First-principles data

Br6HfV in P-31m / r2SCAN+U+rVV10 / electron mass (in the ab plane) 9.7 m_e / electron mass (along c) 0.65 m_e
KGd2CuS4 in Cmcm / r2SCAN / elastic constant (C11) 119 GPa / elastic constant (C12) 33.3 GPa / elastic constant (C13) 25.2 GPa / elastic constant (C22) 82.3 GPa / elastic constant (C23) 39.4 GPa / elastic constant (C33) 104 GPa
Hf2Ru3Sc in P-3m1 / r2SCAN / interband ε2 (3 eV) 16 / interband ε2 (5 eV) 16
HoInMg in P-62m / r2SCAN / interband ε2 (3 eV) 13 / interband ε2 (5 eV) 7.3
Y2RhIrGa in Imm2 / r2SCAN / mean Bader charge (Y) 1.67 e / mean Bader charge (Rh) -1.43 e / mean Bader charge (Ir) -1.90 e / mean Bader charge (Ga) -0.02 e
BiCl6Li2Rb in R-3 / r2SCAN+rVV10 shifted to the HSE06 gap / onset of direct absorption at 1 per μm 4.81 eV / calculated onset above band gap 0.03 eV / onset of direct absorption at 10 per μm 4.98 eV / direct absorption at 589 nm 0.00 per μm / efficiency of an ideal solar cell 0.5 μm thick by direct absorption 0.0 %
Cr3CoAs4 in P2/m / r2SCAN / elastic constant (C46) -0.8 GPa
Cl6LiMgY in P-31c / r2SCAN / field gradient Vzz (Li) -0.007 ×10²¹ V/m² / field gradient's asymmetry (Li) 0.00 / quadrupole coupling size (Li) 0.0072 MHz / highest NQR line (Li) 0.0036 MHz / field gradient Vzz (Y) 2.27 ×10²¹ V/m² / field gradient's asymmetry (Y) 0.00
Al5Ir2 in Cccm / r2SCAN / mean interband ε2 from 800 to 2500 nm 21
BiC2NaO6 in Pmc21 / r2SCAN / mean Bader basin volume (Na) 8.0 Å³ / mean Bader basin volume (Bi) 16.9 Å³ / mean Bader basin volume (C) 3.3 Å³ / mean Bader basin volume (O) 14.4 Å³
Pb(PF6)Br in P1 / r2SCAN with spin–orbit coupling / valence spin splitting 200 meV / conduction spin splitting 860 meV
GaPd8Sn2 in Immm / r2SCAN / formation energy -0.48 eV per atom
Mg2PtBi in P4/mmm / r2SCAN / volume 21.0 Å³ per atom
Si5Sr3 in P-62m / r2SCAN / electrons per atom (filled shells, Si 3p) 3.3 / band centre from the Fermi level (filled shells, Si 3p) -3.01 eV
AtPZn2 in I-42d / r2SCAN+rVV10 / volume 26.3 Å³ per atom
TiNi12Sn3 in P4/mmm / r2SCAN / states at the Fermi level 0.45 per eV per atom